Calculated properties

r2SCAN predicts that the recoil ejection of Cu from the surface of clean Cu(111) surface after addition of 9.1 F/nm² (kick along the outward normal to Cu, 9 Cu-Cu and 2 Cu-F bonds to the surface, 1.33 Å below the highest atom, 0.66 nm² cell at 0 K) has an average Cu–Cu bond distance to the substrate before the kick of 2.55 Å, a mean copper-fluorine bond length to the surface before the kick of 2.12 Å, an atoms-in-molecules (AIM) charge on the kicked Cu before the impulse of 0.37 e, an average Bader charge on the bonded Cu neighbours prior to recoil of 0.20 e and an average Bader charge on the bonded F neighbours prior to recoil of -0.67 e.